First-principles data

At the DFT (PBEsol) level, ZrZn5 (space group P2/m) shows a density of states within about 0.4 eV of the Fermi level of 0.387 states/eV per atom.

According to r2SCAN+SOC, Zr5TaAl3C3 (zirconium tantalum aluminum carbide) (space group Cm) has a density of states within about 0.4 eV of the Fermi level of 0.407 states/eV per atom and an energy of mixing from Zr2AlC and Ta2AlC in the R3m structure of -9.546 meV/atom.